Relaxed structures from a DFT study of Pt on Hf's site at the coherent twin boundary through the cations on (111) in HfN (Fm-3m)

They can include metastable forms and reference structures, such as a clean host or a free molecule. Learned potentials proposed many of the starting structures, and made any amorphous part.

A guest at one site (Hf125N126Pt), relaxed in r2SCAN:
252
Lattice="9.6 0 0 -4.8 8.3139 0 0 0 36.7369" pbc="T T T"
Hf 1.601 0.924 1.23
Hf 4.799 0.934 1.246
Hf 8.003 0.934 1.246
Hf -0.006 3.689 1.246
Hf 3.209 3.689 1.246
Hf 6.401 3.696 1.241
Hf -1.608 6.464 1.246
Hf 1.601 6.467 1.227
Hf 4.81 6.464 1.246
N 6.401 1.843 2.541
N -1.595 4.622 2.54
N 1.601 4.612 2.528
N 4.797 4.622 2.541
N -0.005 7.394 2.528
N 3.207 7.394 2.528
N 0.007 1.845 2.556
N 3.195 1.845 2.556
N -3.199 7.398 2.556
Hf 4.816 2.781 3.847
Hf 7.986 2.781 3.847
Hf 0.009 5.548 3.839
Hf 3.193 5.547 3.839
Hf 6.401 5.525 3.847
Hf 1.601 8.306 3.839
Hf 0.005 0.003 3.863
Hf 3.197 0.003 3.863
Hf 1.601 2.767 3.863
N 1.601 6.467 5.101
N 1.601 0.924 5.197
N 4.781 0.945 5.178
N 8.021 0.945 5.178
N -0.007 3.668 5.178
N 3.209 3.668 5.178
N 6.401 3.696 5.19
N -1.627 6.474 5.178
N 4.829 6.474 5.178
Hf 1.601 4.677 6.408
Hf 0.051 7.362 6.408
Hf 3.151 7.362 6.409
Hf 0.033 1.83 6.538
Hf 3.169 1.829 6.537
Hf 6.401 1.844 6.466
Hf -1.595 4.622 6.466
Hf 4.797 4.622 6.466
Hf -3.199 7.428 6.538
N 6.401 0 7.731
N -1.577 2.759 7.746
N 4.779 2.759 7.746
N 1.601 2.94 7.668
N 0.001 5.543 7.731
N 3.201 5.543 7.731
N -3.199 5.569 7.746
N -1.453 8.231 7.668
N 4.655 8.23 7.667
Pt 1.601 0.924 9.121
Hf 4.798 0.881 9.121
Hf 8.004 0.881 9.121
Hf 0.04 3.715 9.121
Hf 3.162 3.715 9.121
Hf 6.401 3.696 9.121
Hf -1.563 6.491 9.121
Hf 1.601 6.467 9.121
Hf 4.765 6.491 9.121
N 6.401 0 10.512
N -1.577 2.759 10.496
N 4.779 2.759 10.496
N 0.001 5.543 10.511
N 3.201 5.543 10.512
N -3.199 5.569 10.496
N 1.601 2.94 10.575
N -1.453 8.231 10.575
N 4.655 8.23 10.575
Hf 0.033 1.83 11.705
Hf 3.169 1.829 11.705
Hf -3.199 7.428 11.705
Hf 6.401 1.844 11.776
Hf -1.595 4.622 11.776
Hf 4.797 4.622 11.776
Hf 1.601 4.677 11.834
Hf 0.051 7.362 11.834
Hf 3.151 7.362 11.834
N 1.601 0.924 13.045
N 4.781 0.945 13.064
N 8.021 0.945 13.064
N -0.007 3.668 13.064
N 3.209 3.668 13.064
N 6.401 3.696 13.052
N -1.627 6.474 13.064
N 1.601 6.467 13.142
N 4.829 6.474 13.064
Hf 0.005 0.003 14.379
Hf 3.197 0.003 14.379
Hf 1.601 2.767 14.379
Hf 4.816 2.781 14.395
Hf 7.986 2.781 14.395
Hf 0.009 5.548 14.403
Hf 3.193 5.547 14.404
Hf 6.401 5.525 14.395
Hf 1.601 8.306 14.404
N 0.007 1.845 15.687
N 3.195 1.845 15.687
N 6.401 1.843 15.702
N -1.595 4.622 15.702
N 1.601 4.612 15.715
N 4.797 4.622 15.702
N -3.199 7.398 15.687
N -0.005 7.394 15.715
N 3.207 7.394 15.714
Hf 1.601 0.924 17.012
Hf 4.799 0.934 16.996
Hf 8.003 0.934 16.997
Hf -0.006 3.689 16.996
Hf 3.209 3.689 16.996
Hf 6.401 3.696 17.001
Hf -1.608 6.464 16.996
Hf 1.601 6.467 17.016
Hf 4.81 6.464 16.997
N 6.401 0 18.304
N -1.601 2.773 18.315
N 1.601 2.78 18.303
N 4.803 2.773 18.315
N -3.199 5.541 18.315
N 0.001 5.543 18.304
N 3.201 5.543 18.304
N -1.592 8.311 18.303
N 4.795 8.311 18.303
Hf 0.006 1.845 19.613
Hf 3.196 1.845 19.613
Hf 6.401 1.842 19.615
Hf -1.594 4.623 19.615
Hf 1.601 4.617 19.62
Hf 4.796 4.623 19.615
Hf -3.199 7.396 19.613
Hf -0.001 7.392 19.62
Hf 3.203 7.392 19.62
N 1.601 0.924 20.922
N 4.8 0.929 20.913
N 8.003 0.929 20.914
N -0.002 3.692 20.913
N 3.204 3.692 20.913
N 6.401 3.696 20.907
N -1.604 6.466 20.913
N 1.601 6.467 20.91
N 4.806 6.466 20.914
Hf -1.601 2.773 22.22
Hf 1.601 2.779 22.215
Hf 4.803 2.773 22.22
Hf -3.199 5.541 22.22
Hf 0.003 5.544 22.218
Hf 3.199 5.544 22.218
Hf -1.593 8.311 22.215
Hf 1.601 8.312 22.218
Hf 4.795 8.311 22.215
N 0.005 1.846 23.547
N 3.197 1.846 23.547
N 6.401 1.845 23.547
N -1.596 4.621 23.547
N 4.798 4.621 23.547
N -3.199 7.395 23.547
N 1.601 4.616 23.552
N -0.002 7.392 23.552
N 3.204 7.393 23.552
Hf 1.601 0.924 24.844
Hf 4.804 0.926 24.841
Hf 7.998 0.926 24.841
Hf -0.001 3.697 24.841
Hf 3.204 3.697 24.841
Hf 6.401 3.696 24.834
Hf -1.599 6.464 24.841
Hf 1.601 6.467 24.833
Hf 4.801 6.464 24.841
N 0 0 26.098
N 3.202 0 26.098
N 6.401 0 26.1
N -1.6 2.772 26.1
N 1.601 2.773 26.098
N 4.802 2.772 26.1
N -3.199 5.542 26.1
N 0.001 5.543 26.1
N 3.201 5.543 26.1
Hf 0 1.849 27.49
Hf 3.202 1.849 27.49
Hf 6.401 1.847 27.49
Hf -1.598 4.62 27.49
Hf 1.601 4.62 27.49
Hf 4.8 4.62 27.49
Hf -3.199 7.39 27.49
Hf 0.002 7.39 27.49
Hf 3.2 7.39 27.49
N 0 0 28.882
N 3.202 0 28.881
N 6.401 0 28.88
N -1.6 2.772 28.879
N 1.601 2.773 28.881
N 4.802 2.772 28.879
N -3.199 5.542 28.879
N 0.001 5.543 28.879
N 3.201 5.543 28.88
Hf 1.601 0.924 30.135
Hf 4.804 0.926 30.138
Hf 7.998 0.926 30.138
Hf -0.001 3.697 30.138
Hf 3.204 3.697 30.138
Hf 6.401 3.696 30.146
Hf -1.599 6.464 30.138
Hf 1.601 6.467 30.146
Hf 4.801 6.464 30.138
N 0.005 1.846 31.432
N 3.197 1.846 31.432
N 6.401 1.845 31.433
N -1.596 4.621 31.432
N 1.601 4.616 31.428
N 4.798 4.621 31.433
N -3.199 7.395 31.432
N -0.002 7.392 31.428
N 3.204 7.393 31.428
Hf -1.601 2.773 32.76
Hf 1.601 2.779 32.764
Hf 4.803 2.773 32.759
Hf -3.199 5.541 32.76
Hf 0.003 5.544 32.761
Hf 3.199 5.544 32.761
Hf -1.593 8.311 32.764
Hf 1.601 8.312 32.761
Hf 4.795 8.311 32.764
N 1.601 0.924 34.057
N 4.8 0.929 34.066
N 8.003 0.929 34.066
N -0.002 3.692 34.066
N 3.204 3.692 34.066
N 6.401 3.696 34.072
N -1.604 6.466 34.066
N 1.601 6.467 34.069
N 4.806 6.466 34.066
Hf 0.006 1.845 35.366
Hf 3.196 1.845 35.366
Hf 6.401 1.842 35.365
Hf -1.594 4.623 35.365
Hf 1.601 4.617 35.359
Hf 4.796 4.623 35.365
Hf -3.199 7.396 35.366
Hf -0.001 7.392 35.359
Hf 3.203 7.392 35.36
N 6.401 0 36.675
N -1.601 2.773 36.664
N 1.601 2.78 36.676
N 4.803 2.773 36.664
N -3.199 5.541 36.664
N 0.001 5.543 36.675
N 3.201 5.543 36.675
N -1.592 8.311 36.676
N 4.795 8.311 36.677

A guest at one site (Hf125N126Pt), relaxed in r2SCAN with forces of up to 0.10 eV/Å left:
252
Lattice="9.6 0 0 -4.8 8.3139 0 0 0 36.7369" pbc="T T T"
Hf 1.6 0.924 1.231
Hf 4.798 0.931 1.239
Hf 8.002 0.931 1.239
Hf -0.005 3.69 1.239
Hf 3.205 3.69 1.239
Hf 6.4 3.695 1.235
Hf -1.607 6.464 1.239
Hf 1.6 6.466 1.229
Hf 4.807 6.464 1.239
N 0.005 1.845 2.545
N 3.195 1.845 2.545
N 6.4 1.845 2.533
N -1.597 4.62 2.533
N 1.6 4.612 2.526
N 4.797 4.62 2.533
N -3.2 7.395 2.545
N -0.006 7.394 2.526
N 3.206 7.394 2.526
Hf 0 0 3.843
Hf 3.2 0 3.843
Hf 1.6 2.771 3.843
Hf 4.811 2.778 3.839
Hf 7.989 2.778 3.839
Hf 0.006 5.546 3.829
Hf 3.194 5.546 3.829
Hf 6.4 5.53 3.839
Hf 1.6 8.307 3.829
N 1.6 6.466 5.102
N 1.6 0.924 5.161
N 4.791 0.935 5.164
N 8.009 0.935 5.164
N -0.005 3.681 5.164
N 3.205 3.681 5.164
N 6.4 3.695 5.177
N -1.614 6.469 5.164
N 4.814 6.469 5.164
Hf 1.6 4.665 6.421
Hf 0.04 7.367 6.421
Hf 3.16 7.367 6.421
Hf 0.034 1.828 6.507
Hf 3.166 1.828 6.507
Hf 6.4 1.846 6.463
Hf -1.599 4.62 6.463
Hf 4.799 4.62 6.463
Hf -3.2 7.429 6.507
N 1.6 2.869 7.649
N -1.516 8.265 7.649
N 4.716 8.265 7.649
N 6.4 0.003 7.722
N -1.581 2.761 7.731
N 4.781 2.761 7.731
N -0.003 5.541 7.722
N 3.203 5.541 7.722
N -3.2 5.564 7.731
Hf 4.787 0.887 9.098
Hf 8.013 0.887 9.098
Hf 0.038 3.702 9.098
Hf 3.162 3.702 9.098
Hf 6.4 3.695 9.119
Hf -1.575 6.496 9.098
Hf 1.6 6.466 9.113
Hf 4.775 6.496 9.098
Pt 1.6 0.924 9.73
N -1.578 2.759 10.497
N 4.778 2.759 10.497
N 1.6 2.977 10.532
N 0.002 5.544 10.508
N 3.198 5.544 10.508
N -3.2 5.568 10.497
N -1.422 8.211 10.532
N 4.622 8.211 10.532
N 1.6 8.311 10.508
Hf -0.004 1.85 11.769
Hf 3.204 1.85 11.769
Hf 6.4 1.838 11.778
Hf -1.592 4.624 11.778
Hf 4.792 4.624 11.778
Hf 1.6 4.664 11.839
Hf -3.2 7.385 11.769
Hf 0.039 7.367 11.839
Hf 3.161 7.367 11.839
N 1.6 0.924 13.071
N 4.78 0.946 13.069
N 8.02 0.946 13.069
N -0.01 3.666 13.069
N 3.21 3.666 13.069
N 6.4 3.695 13.055
N -1.63 6.472 13.069
N 1.6 6.466 13.117
N 4.83 6.472 13.069
Hf 1.6 2.776 14.396
Hf 4.817 2.781 14.407
Hf 7.983 2.781 14.407
Hf 0.005 5.545 14.398
Hf 3.195 5.545 14.398
Hf 6.4 5.523 14.407
Hf -1.596 8.312 14.396
Hf 1.6 8.308 14.398
Hf 4.796 8.312 14.396
N 0.005 1.845 15.698
N 3.195 1.845 15.698
N 6.4 1.839 15.712
N -1.592 4.623 15.712
N 1.6 4.618 15.724
N 4.792 4.623 15.712
N -3.2 7.396 15.698
N -0.001 7.39 15.724
N 3.201 7.39 15.724
Hf 1.6 0.924 17.021
Hf 4.798 0.934 17.007
Hf 8.002 0.934 17.007
Hf -0.007 3.688 17.007
Hf 3.207 3.688 17.007
Hf 6.4 3.695 17.003
Hf -1.609 6.463 17.007
Hf 1.6 6.466 17.013
Hf 4.809 6.463 17.007
N 1.6 2.779 18.309
N 4.804 2.774 18.322
N 7.996 2.774 18.322
N 0.002 5.544 18.309
N 3.198 5.544 18.309
N 6.4 5.538 18.322
N -1.593 8.31 18.309
N 1.6 8.312 18.309
N 4.793 8.31 18.309
Hf 0.007 1.844 19.616
Hf 3.193 1.844 19.616
Hf 6.4 1.842 19.62
Hf -1.595 4.622 19.62
Hf 1.6 4.617 19.623
Hf 4.795 4.622 19.62
Hf -3.2 7.398 19.616
Hf -0.001 7.391 19.623
Hf 3.201 7.391 19.623
N 1.6 0.924 20.931
N 4.798 0.929 20.917
N 8.002 0.929 20.917
N -0.003 3.691 20.917
N 3.203 3.691 20.917
N 6.4 3.695 20.911
N -1.605 6.466 20.917
N 1.6 6.466 20.913
N 4.805 6.466 20.917
Hf 1.6 2.781 22.221
Hf 4.803 2.773 22.226
Hf 7.997 2.773 22.226
Hf 0.003 5.545 22.224
Hf 3.197 5.545 22.224
Hf 6.4 5.539 22.226
Hf -1.592 8.309 22.221
Hf 1.6 8.31 22.224
Hf 4.792 8.309 22.221
N 0.006 1.844 23.549
N 3.195 1.844 23.549
N 6.4 1.844 23.55
N -1.597 4.621 23.55
N 4.797 4.621 23.55
N -3.2 7.396 23.549
N 1.6 4.614 23.555
N -0.005 7.393 23.555
N 3.205 7.393 23.555
Hf 1.6 0.924 24.847
Hf 4.802 0.925 24.841
Hf 7.998 0.925 24.841
Hf -0.003 3.696 24.841
Hf 3.203 3.696 24.841
Hf 6.4 3.695 24.835
Hf -1.6 6.463 24.841
Hf 1.6 6.466 24.83
Hf 4.8 6.463 24.841
N -1.601 2.772 26.103
N 1.6 2.773 26.101
N 4.801 2.772 26.103
N -3.2 5.541 26.103
N 0.001 5.543 26.103
N 3.199 5.543 26.103
N -1.598 8.313 26.101
N 1.6 8.312 26.103
N 4.798 8.313 26.101
Hf -0.001 1.848 27.492
Hf 3.201 1.848 27.492
Hf 6.4 1.847 27.492
Hf -1.6 4.619 27.492
Hf 1.6 4.62 27.492
Hf 4.8 4.619 27.492
Hf -3.2 7.389 27.492
Hf 0.001 7.389 27.492
Hf 3.199 7.389 27.492
N -0.001 0 28.882
N 3.201 0 28.882
N 6.4 0 28.881
N -1.601 2.772 28.881
N 1.6 2.772 28.882
N 4.801 2.772 28.881
N -3.2 5.541 28.881
N 0 5.542 28.881
N 3.2 5.542 28.881
Hf 1.6 0.924 30.136
Hf 4.802 0.925 30.136
Hf 7.998 0.925 30.136
Hf -0.002 3.696 30.136
Hf 3.202 3.696 30.136
Hf 6.4 3.695 30.141
Hf -1.6 6.464 30.136
Hf 1.6 6.466 30.137
Hf 4.8 6.464 30.136
N 0.002 1.846 31.429
N 3.198 1.846 31.429
N 6.4 1.846 31.43
N -1.599 4.62 31.43
N 1.6 4.617 31.426
N 4.799 4.62 31.43
N -3.2 7.393 31.429
N -0.002 7.391 31.426
N 3.202 7.391 31.426
Hf -1.6 2.771 32.76
Hf 1.6 2.775 32.762
Hf 4.8 2.771 32.76
Hf -3.2 5.543 32.76
Hf 0.002 5.544 32.761
Hf 3.198 5.544 32.761
Hf -1.597 8.312 32.762
Hf 1.6 8.312 32.761
Hf 4.797 8.312 32.762
N 1.6 0.924 34.058
N 4.8 0.927 34.062
N 8 0.927 34.062
N -0.003 3.693 34.062
N 3.203 3.693 34.062
N 6.4 3.695 34.066
N -1.603 6.465 34.062
N 1.6 6.466 34.065
N 4.803 6.465 34.062
Hf 0.002 1.846 35.359
Hf 3.198 1.846 35.359
Hf 6.4 1.844 35.358
Hf -1.597 4.621 35.358
Hf 1.6 4.616 35.351
Hf 4.797 4.621 35.358
Hf -3.2 7.393 35.359
Hf -0.002 7.391 35.351
Hf 3.202 7.391 35.351
N 6.4 -0.001 36.667
N 1.6 2.777 36.668
N 4.802 2.772 36.66
N 7.998 2.772 36.66
N 0 5.543 36.667
N 3.2 5.543 36.667
N 6.4 5.541 36.66
N -1.595 8.311 36.668
N 4.795 8.311 36.668

A guest at one site (Hf125N126Pt), relaxed in r2SCAN with forces of up to 0.10 eV/Å left:
252
Lattice="9.6 0 0 -4.8 8.3139 0 0 0 36.7369" pbc="T T T"
Pt 1.6 0.924 0.53
Hf 1.6 6.466 1.219
Hf 4.736 0.939 1.282
Hf 8.064 0.939 1.282
Hf 0.019 3.633 1.282
Hf 3.181 3.633 1.282
Hf 6.4 3.695 1.267
Hf -1.645 6.514 1.282
Hf 4.845 6.514 1.282
N 6.4 1.822 2.525
N -1.578 4.631 2.525
N 4.778 4.631 2.525
N 1.6 4.628 2.551
N 0.008 7.386 2.551
N 3.192 7.386 2.551
N -0.073 1.89 2.67
N 3.273 1.89 2.67
N -3.2 7.306 2.67
Hf 0.025 0.015 3.815
Hf 3.175 0.015 3.815
Hf 1.6 2.742 3.815
Hf 6.4 0.008 3.858
Hf 4.866 2.809 3.905
Hf 7.934 2.809 3.905
Hf -0.007 5.539 3.858
Hf 3.207 5.539 3.858
Hf 6.4 5.467 3.905
N 1.6 0.924 5.195
N 4.78 0.915 5.192
N 8.02 0.915 5.192
N 0.018 3.682 5.192
N 3.182 3.682 5.192
N -1.602 6.488 5.192
N 1.6 6.466 5.179
N 4.802 6.488 5.192
N 6.4 3.695 5.279
Hf -0.005 1.85 6.499
Hf 3.205 1.85 6.499
Hf 6.4 1.858 6.489
Hf -1.609 4.613 6.489
Hf 1.6 4.632 6.495
Hf 4.809 4.613 6.489
Hf -3.2 7.384 6.499
Hf 0.012 7.383 6.495
Hf 3.188 7.383 6.495
N 0.001 0 7.735
N 3.199 0 7.735
N 6.4 0.002 7.745
N 1.6 2.771 7.735
N -0.002 5.541 7.745
N 3.202 5.541 7.745
N -1.598 2.77 7.753
N 4.798 2.77 7.753
N -3.2 5.545 7.753
Hf 1.6 0.924 9.132
Hf 4.799 0.922 9.132
Hf 8.001 0.922 9.132
Hf 0.002 3.696 9.132
Hf 3.198 3.696 9.132
Hf 6.4 3.695 9.142
Hf -1.598 6.468 9.132
Hf 1.6 6.466 9.136
Hf 4.798 6.468 9.132
N 3.201 -0.001 10.52
N 6.4 -0.001 10.523
N 9.599 -0.001 10.52
N -1.598 2.77 10.525
N 1.6 2.773 10.52
N 4.798 2.77 10.525
N -3.2 5.545 10.525
N 0.001 5.543 10.523
N 3.199 5.543 10.523
Hf 0.001 1.847 11.784
Hf 3.199 1.847 11.784
Hf 6.4 1.846 11.785
Hf -1.599 4.619 11.785
Hf 1.6 4.62 11.792
Hf 4.799 4.619 11.785
Hf -3.2 7.391 11.784
Hf 0.001 7.39 11.792
Hf 3.199 7.39 11.792
N 1.6 0.924 13.072
N 4.801 0.927 13.073
N 7.999 0.927 13.073
N -0.003 3.694 13.073
N 3.203 3.694 13.073
N 6.4 3.695 13.073
N -1.602 6.464 13.073
N 1.6 6.466 13.072
N 4.802 6.464 13.073
Hf 0 0 14.397
Hf 3.2 0 14.397
Hf -1.599 2.771 14.4
Hf 1.6 2.772 14.397
Hf 4.799 2.771 14.4
Hf -3.2 5.543 14.4
Hf 0.003 5.544 14.399
Hf 3.197 5.544 14.399
Hf 1.6 8.31 14.399
N 0.001 1.847 15.706
N 3.199 1.847 15.706
N 6.4 1.848 15.703
N -1.6 4.619 15.703
N 1.6 4.617 15.708
N 4.8 4.619 15.703
N -3.2 7.391 15.706
N -0.002 7.391 15.708
N 3.202 7.391 15.708
Hf 1.6 0.924 17.001
Hf 4.802 0.924 17.002
Hf 7.998 0.924 17.002
Hf -0.001 3.696 17.002
Hf 3.202 3.696 17.002
Hf 6.4 3.695 17.001
Hf -1.6 6.464 17.002
Hf 1.6 6.466 17
Hf 4.8 6.464 17.002
N 0 0 18.305
N 3.2 0 18.305
N -1.6 2.771 18.308
N 1.6 2.772 18.305
N 4.8 2.771 18.308
N -3.2 5.543 18.308
N 0.001 5.543 18.308
N 3.199 5.543 18.308
N 1.6 8.312 18.308
Hf 0.001 1.847 19.613
Hf 3.199 1.847 19.613
Hf 6.4 1.849 19.612
Hf -1.601 4.618 19.612
Hf 1.6 4.617 19.614
Hf 4.801 4.618 19.612
Hf -3.2 7.392 19.613
Hf -0.001 7.391 19.614
Hf 3.201 7.391 19.614
N 1.6 0.924 20.911
N 4.801 0.924 20.909
N 7.999 0.924 20.909
N -0.001 3.696 20.909
N 3.201 3.696 20.909
N 6.4 3.695 20.91
N -1.6 6.465 20.909
N 1.6 6.466 20.909
N 4.8 6.465 20.909
Hf 0 0 22.215
Hf 3.2 0 22.215
Hf 6.4 0 22.216
Hf -1.6 2.771 22.215
Hf 1.6 2.771 22.215
Hf 4.8 2.771 22.215
Hf -3.2 5.543 22.215
Hf 0 5.543 22.216
Hf 3.2 5.543 22.216
N -0.001 1.848 23.541
N 3.201 1.848 23.541
N 6.4 1.847 23.541
N -1.6 4.619 23.541
N 1.6 4.618 23.541
N 4.8 4.619 23.541
N -3.2 7.389 23.541
N 0 7.39 23.541
N 3.2 7.39 23.541
Hf 1.6 0.924 24.825
Hf 4.8 0.925 24.829
Hf 8 0.925 24.829
Hf -0.001 3.695 24.829
Hf 3.201 3.695 24.829
Hf 6.4 3.695 24.829
Hf -1.601 6.466 24.829
Hf 1.6 6.466 24.828
Hf 4.801 6.466 24.829
N 0 0 26.092
N 3.2 0 26.092
N -1.598 2.77 26.091
N 1.6 2.771 26.092
N 4.798 2.77 26.091
N -3.2 5.545 26.091
N 0.001 5.543 26.092
N 3.199 5.543 26.092
N 1.6 8.312 26.092
Hf 0.002 1.847 27.48
Hf 3.198 1.847 27.48
Hf 6.4 1.849 27.48
Hf -1.601 4.618 27.48
Hf 1.6 4.619 27.482
Hf 4.801 4.618 27.48
Hf -3.2 7.392 27.48
Hf 0 7.39 27.482
Hf 3.2 7.39 27.482
N 6.4 0 28.871
N 1.6 2.774 28.871
N 4.804 2.773 28.864
N 7.996 2.773 28.864
N 0 5.542 28.871
N 3.2 5.542 28.871
N 6.4 5.538 28.864
N -1.598 8.313 28.871
N 4.798 8.313 28.871
Hf 1.6 0.924 30.118
Hf 4.801 0.933 30.118
Hf 7.999 0.933 30.118
Hf -0.008 3.692 30.118
Hf 3.208 3.692 30.118
Hf 6.4 3.695 30.147
Hf -1.607 6.461 30.118
Hf 1.6 6.466 30.112
Hf 4.807 6.461 30.118
N 0.004 1.845 31.423
N 3.196 1.845 31.423
N 6.4 1.835 31.408
N -1.589 4.625 31.408
N 1.6 4.623 31.404
N 4.789 4.625 31.408
N -3.2 7.395 31.423
N 0.003 7.388 31.404
N 3.197 7.388 31.404
Hf 4.815 2.78 32.739
Hf 7.985 2.78 32.739
Hf 6.4 5.525 32.739
Hf 6.4 0.011 32.754
Hf 1.6 2.781 32.753
Hf -0.009 5.537 32.754
Hf 3.209 5.537 32.754
Hf -1.592 8.309 32.753
Hf 4.792 8.309 32.753
N 1.6 0.924 34.031
N 1.6 6.466 34.015
N 4.783 0.939 34.061
N 8.017 0.939 34.061
N -0.004 3.673 34.061
N 3.204 3.673 34.061
N 6.4 3.695 34.078
N -1.622 6.474 34.061
N 4.822 6.474 34.061
Hf -0.025 1.862 35.334
Hf 3.225 1.862 35.334
Hf 1.6 4.658 35.287
Hf -3.2 7.361 35.334
Hf 0.034 7.371 35.287
Hf 3.166 7.371 35.287
Hf 6.4 1.831 35.361
Hf -1.585 4.627 35.361
Hf 4.785 4.627 35.361
N 1.6 3.004 36.628
N -1.399 8.198 36.628
N 4.599 8.198 36.628
N 6.4 0.009 36.687
N -1.596 2.769 36.675
N 4.796 2.769 36.675
N -3.2 5.547 36.675
N -0.007 5.538 36.687
N 3.207 5.538 36.687
